DFT results

## ReGa2 (P6222), no spin
r²SCAN results
V/N: 14.4 Å³/atom